AgNaNi2O8V2 (space group P-1); r2SCAN+U+rVV10; total magnetic moment per atom 0.00 μB/atom
AsInTeZn (space group R3m); r2SCAN+rVV10; total magnetic moment per atom 0.00 μB/atom
Al2Ni3 (space group P-1); r²SCAN; total magnetic moment per atom 0.00 μB/atom
N2SmU (space group R-3m); r²SCAN (remark: 4f moments left out); total magnetic moment per atom 0.00 μB/atom
Cs3LaH6 (space group Fm-3m); HSE; total magnetic moment per atom 0.00 μB/atom
CsF2O10RbTa4 (space group I-4m2); r²SCAN; total magnetic moment per atom 0.00 μB/atom
Bi2Ca6Cl5KSe (space group I4mm); r²SCAN; total magnetic moment per atom 0.00 μB/atom
VSeS (space group R3m); r²SCAN (remark: the magnetic order is undecided); total magnetic moment per atom 0.37 μB/atom
In (space group Pmmm); r2SCAN+rVV10; total magnetic moment per atom 0.00 μB/atom
Mn3Pd2 (space group C2/m); r2SCAN+rVV10; total magnetic moment per atom 0.00 μB/atom
GeZr (space group Fm-3m); r²SCAN; total magnetic moment per atom 0.00 μB/atom
N2NiW (space group P63/mmc); r²SCAN; total magnetic moment per atom 0.00 μB/atom
ReW (space group P42/mmc); r²SCAN; total magnetic moment per atom 0.00 μB/atom
MoNi12Zn3 (space group P4/mmm); r²SCAN (remark: the magnetic order is undecided); total magnetic moment per atom 0.00 μB/atom
CsCl-type AuZn; r²SCAN; total magnetic moment per atom 0.00 μB/atom
NiO (space group Fm-3m); r²SCAN; total magnetic moment per atom 0.00 μB/atom
Be2Hf (space group P6/mmm); r2SCAN+rVV10; total magnetic moment per atom 0.00 μB/atom
AsDy15O24 (space group R3); r²SCAN (remark: 4f moments left out); total magnetic moment per atom 0.00 μB/atom
AgLa5S8 (space group I-4); r2SCAN+rVV10; total magnetic moment per atom 0.00 μB/atom
AgBrCsKTe (space group Cmc21); r2SCAN+rVV10; total magnetic moment per atom 0.00 μB/atom
Pt2Cu (space group P-3m1); r2SCAN+rVV10; total magnetic moment per atom 0.00 μB/atom
Ag2Al2CGa (space group P-3m1); r²SCAN; total magnetic moment per atom 0.00 μB/atom
K2MgNiO7Si2 (space group P312); r2SCAN+U (remark: the magnetic order is undecided); total magnetic moment per atom 0.15 μB/atom
GeO12Sr4Ti3 (space group Im-3m); r²SCAN; total magnetic moment per atom 0.00 μB/atom